Simulation summary

[rev-vdW-DF2] inward diffusive transport of O at the mixed Al–Rh termination of RhAl(110), the most weakly bound atom of an adsorbed layer of 10.6 O atoms/nm² (8 per cell), with the others left on the surface, from its most stable site on the surface to that up to 2.15 Å deep (remark: not checked against measurements; the layer reconstructs the surface, and other reconstructions may be lower; the saddle leads back to the surface on both sides, so it isn't this hop's and may be wrong): frequency factor at 300 °C = 4.5e+12 s⁻¹